Calculated properties

Q: What does PBEsol+DMFT give for PdHF6 in C2/m?
A: The largest paramagnetic-state d-shell local moment at long times is 0.589 μB and the maximum short-time (τ = 0) d-shell moment is 1.326 μB.

Task: estimate the EAM (force field) result for the (100) surface plane of tetragonal Cu2PtCo in I4/mmm, no. 139 (3.6-Å-thick slab).
Answer: E_surf 2.33 J m-2

Q: What does r²SCAN give for the (110) surface of Zr5Fe4Rh in P4/mmm (8.9 Å film)?
A: The density of states N(E) averaged over approximately EF ± 0.2 eV is 0.888 states/eV per atom, the spin polarisation near the Fermi level is -38.31 % and the largest atomic spin magnetic moment is 2.562 μB.

Q: What does HSE06 give for BeSiSb2 in I-42d?
A: The a-axis length is 5.795 Å and the c-axis lattice parameter is 11.59 Å.

Q: What does MACE-MPA-0 (machine-learned potential) give for a neutral Nb-site vacancy (v(Nb)) in tetragonal VNb2Si2 in P4/mbm, no. 127 (30-atom cell, chemical potentials of the pure elements)?
A: The defect formation energy is 2.56 eV.

Q: What does EV93 give for neutral antisite Ga on the Mg sublattice (Ga(Mg)) (site 2 of 7) in orthorhombic SnGaMg14 in Amm2, no. 38 (simulation box of 32 atoms)?
A: The density of states N(E) averaged over approximately EF ± 0.4 eV is 0.398 states/eV per atom.

Q: What does HSE06 give for Cu-site Cd (Cd(Cu)) in L12 CuAu3 (sublattice concentration 1/8)?
A: The density of states N(E) averaged over approximately EF ± 0.4 eV is 0.249 states/eV per atom.

Q: What does SG4 give for tetragonal Ag2Pd5Zr in I4/mmm, no. 139?
A: The density of states N(E) averaged over approximately EF ± 0.4 eV is 0.382 states/eV per atom.

Q: What does MS1 give for cubic AuPd7 in Fm-3m, no. 225?
A: The density of states N(E) averaged over approximately EF ± 0.4 eV is 1.468 states/eV per atom.

Q: What does r²SCAN give for HfSiC2 in Pmc21?
A: The enthalpy of formation is -0.31 eV atom⁻¹.

Task: estimate the OFR2 result for Br substituting for B in AlB2-type TiB2 in P6/mmm (1 in 16).
Answer: density of states N(E) averaged over approximately EF ± 0.4 eV 0.376 states/eV per atom

Q: What does PBEsol give for a thin (110)-oriented layer of Al3Zn (≈8-Å-thick layer, film plane {100} in the underlying cubic frame, outermost Al exchanged for In)?
A: The average nearest-neighbor distance is 2.740 Å, the distance between the outermost atomic planes is 7.340 Å and the distance from a substituted site to the nearest host atom in the film is 2.761 Å.

Q: What does r²SCAN give for the neutral Al self-interstitial (Al(i)) in rhombohedral Al4CdP4Se in R3m, no. 160 (40-atom cell, chemical potentials of the pure elements)?
A: The defect formation energy is 3.72 eV.

Q: What does MS-B86bl give for the (100) surface of YB2C in Pbam (6.7 Å film)?
A: The work function φ is 2.89 eV.

Q: What does r²SCAN give for the (100) surface plane of tetragonal Fe2ErB2 in I4/mmm, no. 139 (3.6-Å-thick slab) (remark: doubtful: the cell isn't fully relaxed)?
A: The work function φ is 3.27 eV.

Task: estimate the r²SCAN result for orthorhombic Pt2NbHfGe2 in Pmn21, no. 31.
Answer: average distance from Nb to its 15 nearest neighbors 3.049 Å

Q: What does PBEsol give for the (110) surface plane of cubic YK2O6I in Fm-3m, no. 225 (5.8-Å-thick slab)?
A: The E_vac − E_VBM is 5.76 eV.

Q: What does HSE06 give for a neutral Co-site vacancy (V(Co)) (next to 7 Co, 1 Cu and 4 Ni) in orthorhombic CuNi3Co6 in Amm2, no. 38 (30-atom cell, chemical potentials of the pure elements) (remark: doubtful: it includes the strain energy of another functional's geometry)?
A: The defect formation energy is 1.16 eV.

Q: What does PBEsol give for the (11-20) surface plane of rhombohedral InTi2S in R3m, no. 160 (10.0-Å-thick slab)?
A: The E_surf is 1.41 J m-2.

Task: estimate the r²SCAN+SOC result for the neutral Ba self-interstitial (Ba(i)) in hexagonal BaSi2 in P6/mmm, no. 191 (Ba-rich limit, 36-atom supercell) (remark: doubtful: it includes the strain energy of another functional's geometry).
Answer: defect formation energy 3.22 eV

Task: estimate the r²SCAN result for Ti2V3C4 in C2/m.
Answer: separation of the closest pair of atoms 1.969 Å

Task: estimate the PBEsol result for Ca-site Cu (Cu(Ca)) in cubic Al6Ca4O13 in I-43m, no. 217 (sublattice concentration 1/8).
Answer: ΔE_sub 6.67 eV

Task: estimate the HISS result for a thin (110)-oriented layer of CuIrTi4 (~8 Å thick, outermost Cu replaced by Au).
Answer: density of states N(E) averaged over approximately EF ± 0.2 eV 0.361 states/eV per atom, spin polarisation near the Fermi level -18.41 % and largest atomic spin magnetic moment 1.192 μB

Q: What does r²SCAN give for triclinic ordered Mg0.5Cd0.25Hg0.25Te0.25Se0.75 in P1, no. 1?
A: The mass density is 5.153 g/cc, the average nearest-neighbor distance is 2.623 Å, the a-axis length is 6.156 Å, the unit-cell parameter b is 6.158 Å, the c-axis lattice parameter is 7.542 Å and the average distance from Te to its 4 nearest neighbors is 2.786 Å.

Q: What does vdW-DF2 give for rhombohedral TiNb2Hf2C5 in R3m, no. 160?
A: The density of states N(E) averaged over approximately EF ± 0.4 eV is 0.295 states/eV per atom.

Task: estimate the r²SCAN result for the (010) surface of RhCoCuAl3 in Amm2 (10.4 Å film).
Answer: computed energy band gap 0.00 eV

Task: estimate the LDA+SOC result for the (100) surface of VWRu in P4/nmm (4.5 Å film).
Answer: work function φ 4.29 eV

Q: What does r²SCAN give for the (100) surface plane of tetragonal AlGaAu2Ca in I-4m2, no. 119 (6.2-Å-thick slab)?
A: The E_surf is 1.01 J m-2.

Task: estimate the r²SCAN+rVV10 result for Mo-site Co (Co(Mo)) in MoO3-II in P21/m, no. 11 (sublattice concentration 1/8).
Answer: a-axis length 3.884 Å, unit-cell parameter b 3.663 Å, c-axis lattice parameter 7.028 Å, average nearest-neighbor distance at the 4-coordinate dopant site 1.778 Å and relative change in volume per atom -1.604 %

Task: estimate the HSE06 result for Si substituting for N in Sc3NO3 in P21/m (1 in 4).
Answer: computed max. energy gap near EF 0.860 eV, computed HOMO-LUMO gap 0.562 eV, total magnetization of the cell 1 μB and largest atomic spin magnetic moment 0.235 μB

Task: estimate the r²SCAN-L result for B-site Cl (Cl(B)) in tetragonal Cr2B in I4/mcm, no. 140 (25% Cl-doped).
Answer: density of states N(E) averaged over approximately EF ± 0.4 eV 0.937 states/eV per atom

Q: What does vdW-DF-cx give for the (010) surface plane of orthorhombic PtPd2Ge2 in Cmc21, no. 36 (6.8-Å-thick slab)?
A: The work function φ is 4.40 eV.